First-principles data

crystal	symmetry	theory	result
Zn3CdS3Te	P3m1, #156	DFT-PBEsol	GH 25.06 GPa; Hill-averaged Young's modulus 66.44 GPa; stiffness matrix element C11 97.01 GPa; stiffness matrix element C12 47.12 GPa; stiffness matrix element C13 40.76 GPa
ZrK2H6	P-62m, #189	PET-OMat-S+D3(BJ) (machine-learned potential)	GH 26.33 GPa; Hill-averaged Young's modulus 64.59 GPa; stiffness matrix element C11 65.95 GPa; stiffness matrix element C12 21.17 GPa; stiffness matrix element C13 17.46 GPa; stiffness matrix element C33 120.3 GPa